Calculated properties

Ga₇InN₈ (Cmmm) | DFT (r2SCAN) | computed VBM–CBM gap: 0.61 eV
LaTaO4 (P-4m2), on the lattice of YTaO4 | HSE06@PBE | computed smallest direct gap: 3.495 eV
InGaPAs (R3m) | PBE+D3(BJ) | cell volume per atom: 24.4 Å³ per atom
Ga₄Al₂PAs₅ (P3m1) | DFT-PBEsol | cell volume per atom: 22.3 Å³ per atom